According to binary-encounter-Bethe (BEB) theory on G0W0 levels//ωB97X-D3(BJ), gaseous Sn(NMe2)4 (name: tetrakis(dimethylamido)tin (TDMASn)) (remark: not checked against measurements) has an electron energy at the peak of the ionization cross section of 72 eV.

At the binary-encounter-Bethe (BEB) theory on G0W0 levels//ωB97X-D3(BJ) level, gaseous CO(OH)2 (name: carbonic acid) (remark: not checked against measurements) shows an electron energy at the peak of the ionization cross section of 98 eV.

At the binary-encounter-Bethe (BEB) theory on G0W0 levels//ωB97X-D3(BJ) level, gaseous Ga(OAc) (name: (acetato)gallium) (remark: not checked against measurements) shows an electron energy at the peak of the ionization cross section of 84 eV.

According to binary-encounter-Bethe (BEB) theory on G0W0 levels//ωB97X-D3(BJ), gaseous Si(nPr)Cl3 (name: trichloro(propyl)silane) (remark: not checked against measurements) has an electron energy at the peak of the ionization cross section of 70 eV.

At the binary-encounter-Bethe (BEB) theory on G0W0 levels//ωB97X-D3(BJ) level, gaseous Sb(CF3)Cl2 (name: dichloro(trifluoromethyl)antimony) (remark: not checked against measurements) shows an electron energy at the peak of the ionization cross section of 81 eV.

At the binary-encounter-Bethe (BEB) theory on G0W0 levels//ωB97X-D3(BJ) level, gaseous OF (name: oxygen monofluoride) (remark: not checked against measurements) shows an electron energy at the peak of the ionization cross section of 116 eV.

According to binary-encounter-Bethe (BEB) theory on G0W0 levels//ωB97X-D3(BJ), gaseous GaCl(OH) (name: chloro(hydroxo)gallium) (remark: not checked against measurements) has an electron energy at the peak of the ionization cross section of 78 eV.

At the binary-encounter-Bethe (BEB) theory on G0W0 levels//ωB97X-D3(BJ) level, gaseous SiH2(NH2)2 (name: diaminosilane) (remark: not checked against measurements) shows an electron energy at the peak of the ionization cross section of 72 eV.